[rev-vdW-DF2] bond scission of adsorbed CH₃C(CH₃)NCCH₃ that gives CH₃C(CH₃)N* and CH₃C* on the Al-terminated (100) surface of NiAl (remark: a structure isn't fully relaxed): C-N bond length in the transition state (breaking bond) = 1.84 angstrom, ν_imag of the transition state (magnitude, slab frozen) = 353 cm⁻¹, net Bader charge on the adsorbate in the activated complex = -2.19 e, ZPE(TS) − ZPE(reactant state) = -0.08 eV